{"formula": "gaseous MoF⁻", "case": "quintet, anion of: molybdenum monofluoride", "xc": "r2SCAN-D4//ωB97X-D3(BJ)", "remark": "a ground state's spin is unsure", "electronic energy difference E(septet) − E(quintet) [eV]": -0.07}
{"formula": "amorphous InGaZnO4", "case": "O atom (bonded to 1 In, 1 Ga and 2 Zn; 2.90 Å from the defect) (the lower in shift of 2 such) at interstitial H (charge -1; as H on metal; nearest metals Zn at 1.7 Å, Zn at 1.7 Å, Zn at 2.6 Å, Zn at 2.8 Å and Zn at 3.3 Å)", "xc": "r²SCAN", "remark": "not checked against measurements; a learned potential made the glass; usually not the lowest form at this charge; includes a lasting rearrangement of the glass; without the cell's charged background, about 0.2 eV higher per unit of positive charge; with the core hole its sign may differ", "initial-state oxygen 1s core-electron binding energy minus its mean value in the film without defects [eV]": 0.00, "initial-state chemical shift of the O 1s XPS binding energy from the same atom's defect-free value [eV]": 0.17}
{"formula": "diamond cubic Si", "case": "pair made of a substitutional N impurity and a substitutional Au impurity, charge +1, spin 1/2, about C1 symmetry, nucleus: Si with 3 Si at 2.33 to 2.36 Å and 1 Au at 2.42 Å, with the most spin", "xc": "DD-PBE0 on HSE06 geometries", "remark": "the isotropic part lacks core polarization", "isotropic HFCC of ²⁹Si [MHz]": -53.4, "anisotropic ²⁹Si hyperfine constant b (A∥ = a + 2b) [MHz]": -23.2}
{"formula": "cyclo[CH2CH2CH2CH2CHCH]* → cyclo[CH2CH2CH2CHCHCH]* + H* on the Al-terminated (110) surface of Al3Ti", "xc": "harmonic transition-state theory on RPBE//rev-vdW-DF2", "remark": "a lower minimum than the products' lies just after the saddle", "lg(k_rev/s⁻¹) at 300 °C, site-normalised, unit coverages": 5.2}
{"formula": "the asymmetric 27.8° grain boundary (2 -8 7)/(-10 4 1) (Σ13) in fluorite CoSi2", "xc": "RPBE", "remark": "not checked against measurements; a lower structure may exist", "E_GB [J m⁻²]": 1.13}
{"formula": "amorphous Ga-Zn mixed oxide with a molar Ga-to-Zn ratio of 1:5", "case": "Zn atom (neighbours O at 1.81, 1.86 and 2.03 Å; nearest metal Zn at 2.76 Å; 4.17 Å from the defect) at an O vacancy (charge +1; the missing O was bonded to 4 Zn; nearest metals Zn at 1.8 Å, Zn at 1.9 Å, Zn at 2.0 Å, Zn at 2.4 Å and Zn at 3.1 Å)", "xc": "HSE06 on r2SCAN geometries", "remark": "a learned potential made the glass; this form is never the stable one in HSE06", "s-orbital spin population in the atom's PAW sphere [electrons]": 0.004, "spin-up minus spin-down p occupancy of the atom's PAW sphere [electrons]": 0.002, "d-projected spin population within the atomic PAW sphere [electrons]": 0.000}
{"formula": "MoO2Cl2 adsorbed on the clean W(110) surface", "case": "coverage 0.88 per nm², reacted: split into MoO2Cl (on W) and Cl (on W), 1 Mo-Cl bond opened", "xc": "r2SCAN+rVV10", "remark": "this method missed its lab check; other products may be lower", "adsorption energy of the reacted state relative to the gas-phase molecule (negative if exothermic) [eV]": -5.47}
{"formula": "outward hopping of O atoms at the NiSi(111) surface with Ni/Si termination", "case": "axes b < a < c, 1.3 O atoms/nm², from its most stable site up to 2.15 Å deep to that on the surface", "xc": "r2SCAN+rVV10 on rescaled rev-vdW-DF2 geometries", "remark": "not checked against measurements; a host atom moved far off its site; metastable, as a structure with a displaced host atom lies over 1 eV lower; the saddle leads to a state with a displaced host atom", "overall ΔE‡ (no ZPE correction) [eV]": 0.20}
{"formula": "Mo_Te in free-standing monolayer 2H-MoTe2", "xc": "r2SCAN+rVV10 with spin–orbit coupling", "remark": "such values missed their lab check", "acceptor level (0/-1) above E_v [eV]": 0.74, "acceptor level (0/-1) below E_c [eV]": 0.30, "absolute (0/-1) transition level (vacuum level = 0) [eV]": -4.20, "double acceptor level (-1/-2) above E_v [eV]": 1.56, "double acceptor level (-1/-2) below E_c [eV]": -0.52, "absolute (-1/-2) transition level (vacuum level = 0) [eV]": -3.39}
{"formula": "Al/F co-substituted tetragonal HfO2 of space group P42/nmc, with Al on 12.5% of cation sites and F on 6.25% of anion sites", "case": "relaxed lattice parameters and positions (zero stress), one Hf28Al4O60F4 SQS, no configurational averaging", "xc": "PBEsol", "remark": "the same calculation in r2SCAN+rVV10 missed its lab check; a more distorted form of the stress-free polar phase is lower; the tetragonal cell is distorted, and is tetragonal only on average", "energy referenced to the polar Pca21 structure [meV per formula unit]": -14.0}
{"formula": "a-Al2O3 with a surface OH coverage of 7.2 per nm²", "case": "bis(ethylcyclopentadienyl)ruthenium adsorbed on a full inhibitor layer of bis(dimethylamino)dimethylsilane (bound by SiMe2(NMe2)2 + H* → SiC4H12N* + C2H7N; 1.8 per nm²), less one molecule per cell,, surface cell area 1.11 nm²", "xc": "HSE06-D3(BJ)//r2SCAN+rVV10", "remark": "not checked against measurements; one patch of a glass that a learned potential made; the slab has a lower form", "energy change on adsorption of the intact molecule (negative if bound) [eV]": -1.28}
{"formula": "CHC* → C2* + H* on Mo(110) precovered with 14.3 O/nm²", "case": "supercell area of 1.12 nm²", "xc": "optB88-vdW//rev-vdW-DF2", "remark": "the same calculation in rev-vdW-DF2 missed its lab check on clean surfaces' barriers; the surface itself rearranges; the layer rearranges into a higher form than its reference, and a lower one may exist; an adsorbed atom has sunk below the surface; the search may have missed a lower arrangement of the layer; no saddle, and the path may rise further", "energy at the proposed path's maximum minus that of the non-interacting adsorbed products [eV]": 1.72}